| formula | symmetry | functional | result |
|---|---|---|---|
| orthorhombic TiSiO4 (titanium orthosilicate) | Cmmm | DFT-PBEsol | cell length a 6.239 angstrom; b lattice parameter 6.294 angstrom; lattice parameter c 2.785 angstrom; calculated density 4.249 g cm⁻³; average nearest-neighbor distance 1.826 angstrom |
| rhombohedral HoMn12C6 | R-3m | DFT-PBE | cell length a 9.262 angstrom; lattice parameter c 7.525 angstrom |